First-principles data

r2SCAN meta-GGA predicts that the (110) face of Heusler ScCu2Ga (d_slab = 6.5 Å) has a work function of 4.07 eV.